{"compound": "free-standing monolayer 1H-WSe2 with two neighbouring Se vacancies in the upper face", "system": "simulation cell: periodic layer of 79 atoms", "method": "r2SCAN+rVV10", "highest filled level relative to the vacuum (upper face) [eV]": -5.39, "lowest empty level relative to the vacuum (upper face) [eV]": -4.25}
{"compound": "coincidence interface of Ru(0001) with TiN(001)", "system": "16:11 coincidence cell, rotation angle 4.3°, TiN strained by 3.1% and -0.2%", "method": "PBEsol", "remark": "the same calculation in r2SCAN missed its lab check; an idealized interface", "adhesion work [J m-2]": 2.29}
{"compound": "surface reaction RhCl(PF3)2* + Si* ⟶ Rh(PF3)2* + SiCl* on the Rh(211) slab", "method": "rev-vdW-DF2", "remark": "this method missed its lab check; a bond is so stretched that an adsorbate may be little more than its pieces; the barrier may be far too high, as the path may not begin at the reactant's lowest pose; only an estimate, as no saddle converged; further bonds break past the saddle", "activation energy relative to the separately adsorbed reactants [eV]": 1.21}
{"compound": "clean Cu(111)", "system": "reaction C4H9S* + H2 → BuSH + H* at a full inhibitor layer of butanethiol (bound by BuSH → C4H9S* + ½ H2; 6.1 per nm²), simulation cell cross-section 1.48 nm²", "method": "r2SCAN+rVV10", "remark": "this method missed its lab check on layers' densities and losses; a higher saddle may lie on the way", "apparent activation energy relative to the separated reactants [eV]": 1.17, "max ΔE‡ from a minimum on the path [eV]": 0.84}
{"compound": "Al2O3 film on the Ga-terminated GaAs(001) substrate", "system": "mean line of the regular As atoms inside the GaAs in a stack", "method": "PBEsol ΔSCF on HSE06 geometries", "remark": "one small model of the interface", "As 3d binding-energy shift from gaseous AsH3, with the solid referenced to the VBM of GaAs and the gas to the vacuum level [eV]": -7.91}
{"compound": "monoclinic CuAl", "space_group": "C2/m", "system": "randomly distributed substitutional Al on Cu sites, concentration 12% on the copper sublattice, 6.0 per 100 sites overall", "method": "PBEsol", "ρ [g/cc]": 5.09, "relative volume difference from the pristine crystal with the same number of sites (uncertain by 0.5 percentage points or more) [%]": 3.1}
{"compound": "Br loss from SiBrCl* to give SiCl* and Br* on Si-terminated C49-TiSi2(021) (a axis shortest, b axis longest)", "method": "rev-vdW-DF2", "remark": "not checked against measurements", "energy of reaction with all species adsorbed separately [eV]": -0.79}
{"compound": "surface reaction N2O_ads → N2_ads + O_ads on single-crystal Ru(0001)", "method": "harmonic transition-state theory on r2SCAN+rVV10//rev-vdW-DF2", "remark": "the same calculation in rev-vdW-DF2 missed its lab check on barriers", "log₁₀ of the forward rate constant kf (s⁻¹) at 200 °C": 12.3, "log₁₀ of the forward rate constant kf (s⁻¹) at 300 °C": 12.3, "log₁₀ of the forward rate constant kf (s⁻¹) at 400 °C": 12.4, "300 °C reverse rate constant per site at unit coverages, log10(k/s⁻¹)": -14.6, "log10 of the reactive sticking coefficient at 300 °C": 0.0}